Calculated properties

At the r²SCAN level, the Mg2Rh3Bi (01-12) surface (P-3m1, #164) shows a work function of 4.32 eV.
At the r²SCAN level, the Ti5As3 (010) surface (Pnma, #62) shows a work function of 4.13 eV.
According to r²SCAN, the iron cobaltite (121) surface (Imma, #74) (remark: may be polar) has a surface energy of 1.39 J/m2.
According to HSE06, as a correction to r2SCAN+rVV10, the (100) surface of ZnAl2O4 spinel (Fd-3m) has an ionisation energy by HSE06 of 7.32 eV and an electron affinity by HSE06 at the most stable face of 1.27 eV.
According to PBE0, SrMgHf7O16 (P1, #1) (spin-paired calculation) has a calculated least direct gap of 6.34 eV and a density of 8.73 g/cm³.
According to r²SCAN, Tm2S3 (P21/m) has an electronic permittivity by r2SCAN of 6.35.
According to r2SCAN+rVV10, Fe(CH6N4S)2(SCN)2 (P-1) has a shear modulus of 10 GPa and a Young's modulus of 27 GPa.
According to r²SCAN, Sr at infinite dilution in Zr4AlC3 (P63/mmc, #194) has a heat of solution of Sr of 1.41 eV, a heat of solution of Sr at saturation of 1.41 eV and a change of volume by one atom of Sr of 8.3 Å³.
At the r2SCAN, against HSE06's band edges level, N on O's site in Te2O5 (P21) shows a defect's donor level, below the conduction-band bottom of 1.49 eV, a defect's acceptor level, above the valence-band top of 2.75 eV, a defect's deepest level, from the nearer band edge of 1.49 eV, a peak of the defect's emission of 1.84 eV and a defect's classical barrier to capture of 0.93 eV.
At the r²SCAN level, the Cu2InBSe4 (001) surface (I-42m, #121) shows a surface energy of 0.40 J/m2.
According to r2SCANh, Mg8Hg8Si16BiAs31 (P1, #1) has a volume of 23.8 Å³/atom.
According to TASK, Lu4Hf3O12 (P-1) has a calculated excess of the least direct gap over the band gap in TASK of 0.04 eV.